According to r2SCAN meta-GGA, monoclinic MnFe2AlC in #12 has a B_0 of 147 GPa.